| Compound | Space group | System | Method | Electron effective mass [m_e] |
|---|---|---|---|---|
| Cd5ZnS3Se3 | P3m1 | -2.25% biaxial strain in the (10-10) plane | TPSS | 0.12 |
| orthorhombic Cu2MnTiS4 | Fmm2 | - | DFT-PBEsol | 0.74 |